Computed values

With PBEsol, we obtain for titanium(IV) oxide (P6222) (-3% biaxial strain in the (11-20) plane) a strain normal to the (11-20) plane of 3.920 %.
With rev-vdW-DF2, we obtain for GeSi4C4Sn (P3m1) (at 2 GPa) a volume of 13.1 Å³ per atom.
With HSE06, we obtain for Cd1 Ni3 O4 (Pm-3m) a net magnetic moment of 0.75 μB per atom.
Calculations on cubic antiperovskite Mn3ZnC with PBE (remark: doubtful) yield a density of states within about 0.2 eV of the Fermi level of 0.589 states/eV per atom and a spin polarisation near the Fermi level of -45.24 %.